{"formula": "theta-Ni2Si", "sg": "P63/mmc", "xc": "DFT (PBE)", "mean density of states in a window of roughly ±0.2 eV centred on EF [states/eV per atom]": 0.561}
{"formula": "CuFeSe2", "sg": "P3m1", "case": "under biaxial strain of +1.5% in the (0001) plane", "xc": "DFT (PBE)", "magnetization M [μ_B/atom]": 0.96}
{"formula": "CdO", "sg": "P4/nmm", "xc": "r2SCAN+rVV10", "lowest optical phonon frequency at Γ (imaginary shown as negative) [1/cm]": -232.2}
{"formula": "TiSTe", "case": "sheet", "xc": "PBE+SOC", "mean density of states in a window of roughly ±0.2 eV centred on EF [states/eV per atom]": 0.410}
{"formula": "rhombohedral BiFeO3", "sg": "R3c", "case": "+1% axial strain in the [0001] direction", "xc": "HSE03", "remark": "not the ground state", "theoretical energy gap [eV]": 2.50}
{"formula": "Ga2SeS", "case": "free-standing 2D crystal, under an in-plane biaxial strain of +1%", "xc": "DFT (PBEsol)", "remark": "doubtful", "VBM depth below vacuum [eV]": 6.16}
{"formula": "Fe2CoPd", "sg": "Cmmm", "case": "under biaxial strain of +2% in the (010) plane", "xc": "DFT (PBEsol)", "longest Fe–X distance (X = first-shell neighbor) [Å]": 2.819, "out-of-plane strain normal to (010) [%]": -3.395}
{"formula": "cubic BP", "xc": "r2SCAN meta-GGA", "total energy per atom referenced to the wurtzite (B4) structure [meV/atom]": -13.89}
{"formula": "GeSiC", "sg": "P3m1", "xc": "DFT (PBE)", "DOS at EF [states/eV per atom]": 0.210}
{"formula": "InGaAl2Sb4", "sg": "P-4m2", "xc": "DFT-LDA", "mean atomic volume [A^3/atom]": 29.5}
{"formula": "TiAl", "sg": "P-6m2", "case": "under biaxial strain of -3% in the (0001) plane", "xc": "MACE-MPA-0 (machine-learned potential)", "energy difference ΔE with respect to the unstrained lattice [meV/atom]": 20.30, "mean biaxial stress (tension positive) [GPa]": -7.091}
{"formula": "GdNi8P5", "sg": "Pmmn", "xc": "PBE+U", "length of lattice vector a [Å]": 3.606, "lattice parameter b [Å]": 10.43, "lattice parameter c [Å]": 9.343}
{"formula": "Ge5SSeTe3", "sg": "I4mm", "xc": "HSE06 hybrid DFT", "theoretical energy gap [eV]": 0.59}
{"formula": "AgSbSSe", "sg": "R3m", "xc": "DFT (PBEsol)", "remark": "doubtful: it includes the strain energy of another functional's geometry", "formation energy [eV per atom]": -0.04}
{"formula": "ScNbO4", "sg": "P-4m2", "xc": "DFT (PBE)", "mean atomic volume [A^3/atom]": 10.8}
{"formula": "Zr2Ni", "sg": "I4/mcm", "xc": "SCAN", "mean density of states in a window of roughly ±0.2 eV centred on EF [states/eV per atom]": 0.932}